First-principles data

crystal  symmetry  system  theory  remark  calculated band gap [eV]
Pb$_2$CGe  P3m1  -  LAK  -  0.0
WMo$_3$S$_7$Se  P3m1  biaxially strained by -1% in the (0001) plane  GFN1-xTB (tight binding)  doubtful: it relaxed to a cell whose proportions differ from the given one's by over 8%  0.3